compound & symmetry & functional & ΔH$_f$ [eV per atom] \\
\hline
Hf4 N4 Nb1 & I4/m, tetragonal & DFT-r2SCAN & -1.66 \\